Simulation summary

We ran r2SCAN+D3(BJ) on Hf2SSe3 (No. 156) ((0001)-plane biaxial strain: -3%) and found that its lattice strain perpendicular to the (0001) planes is 1.262 %.